DFT results

NaTl3In4I8 [R-3m, No. 166]
functional: r²SCAN+rVV10
main component Vzz of the EFG tensor at Na: -0.014 ×10²¹ V/m²
EFG asymmetry parameter η at the Na site: 0.00
absolute value of the nuclear quadrupole coupling constant of sodium: 0.036 MHz
frequency of the uppermost Na NQR line: 0.018 MHz
main component Vzz of the EFG tensor at Tl: 1.21 ×10²¹ V/m²
EFG asymmetry parameter η at the Tl site: 0.91

primitive tetragonal LuRh4B4
functional: r²SCAN
product of resistivity and electron mean free path along the least favourable axis: 15.1 ×10⁻¹⁶ Ω m²

La2MoC2 [P4_2/mnm, No. 136]
functional: r²SCAN
product of resistivity and electron mean free path along the least favourable axis: 132 ×10⁻¹⁶ Ω m²

CsSrVI6 [C2, No. 5]
functional: r²SCAN+U+rVV10
valence band edge splitting ΔEv between spin channels: 0.10 eV
opposite-spin CBM relative to the overall CBM: 1.30 eV

AgAuTe2 [C2/m]
functional: r²SCAN+rVV10
spectral position of the reflectivity minimum: 420 nm
reflectance at the dip: 32 %

Zr2TiPdN [P4/mmm, No. 123]
functional: r²SCAN
⟨V_Bader⟩(Zr): 14.6 Å^3
⟨V_Bader⟩(Ti): 11.9 Å^3
⟨V_Bader⟩(Pd): 27.9 Å^3
⟨V_Bader⟩(N): 11.8 Å^3

Zr4C3As [P6_3/mmc, No. 194]
functional: r²SCAN
C_abs/V of a small sphere in water (400–700 nm): 14 μm²/μm³
C_abs/V of a small sphere in water (700–1350 nm): 6.6 μm²/μm³

Dy2NiSn6 [Cmmm, No. 65]
functional: r²SCAN
E_f: -0.49 eV per atom

Sc8PtCu2 [C2/m]
functional: r²SCAN
g(EF): 0.50 per eV per atom

Li13P4N10Br3 [Fm-3m, No. 225]
functional: HSE06
calculated smallest direct gap: 4.85 eV
calculated Eg^SOC: 4.74 eV

C26H32N2O8 [P-1, No. 2]
functional: r²SCAN+rVV10
elastic stiffness C11: 18.3 GPa
elastic stiffness C12: 9.5 GPa
elastic stiffness C13: 7.7 GPa
elastic stiffness C22: 18.5 GPa
elastic stiffness C23: 11.1 GPa
elastic stiffness C33: 22.8 GPa

Y3Mg3PdPtCu [P-6]
functional: r²SCAN
density of states at the Fermi energy including spin-orbit interaction: 0.77 per eV per atom